DFT results

Formula  Space group  observed  Method  Result
YAsO3  #33  -  r2SCAN+rVV10  energy of formation -2.57 eV per atom
ReRuOs  #11  -  r²SCAN  bulk modulus 389 GPa
Sc6Ti2O13  #38  -  r²SCAN  hydrostatic piezoelectric coefficient 2.2 pC/N; least principal strain coefficient in a field along the polar axis -0.1 pC/N; largest piezoelectric shear coefficient 8.3 pC/N; largest coupling of a shear thickness vibration 1.0 %
SiO2  P21  SiO2 (amorphous, fused quartz): density 2200 kg/m³ (298 K); SiO2 (α-quartz, P3121): cohesive energy 1857 kJ/mol (298 K, atomisation enthalpy at 25 °C)  r²SCAN  density 2.56 g/cm³; energy above competing phases 1295 meV/atom; cohesive energy 5.18 eV/atom